ordered Cd$_{0.25}$Zn$_{0.75}$O in Cm, No. 8
functional: LAK
remark: doubtful: it includes the strain energy of another functional's geometry
heat of formation: -1.67 eV per atom

InTe in P$\bar{6}$m2, No. 187, nanosheet, 2L
functional: r²SCAN+D3(BJ)
average nearest-neighbor distance: 2.815 Å
height difference Δz between the highest and lowest atoms: 14.49 Å
average interlayer distance d: 8.946 Å